Calculated properties

Compound, Space group, Case, Theory, Remark, Surface energy [J/m2]
MoAl, P4/nmm, "(100) surface, 8.0 Å film", WC, doubtful: it includes the strain energy of another functional's geometry, 2.78
intermetallic ZrPd2Ag, "P4/mmm, No. 123", "(110) facet, 9.7 Å thick", DFT-PBEsol, -, 1.41